HfZrVS₆ (hafnium zirconium vanadium sulfide) [R3] by PBEsol -> net magnetic moment μ 0.11 μB/atom
Sr-La compound SrLa₂, slab model of the (110) surface, thickness ~8 Å, Eu replacing the outermost Sr atoms by LDA+U+SOC -> net magnetic moment μ 1.64 μB/atom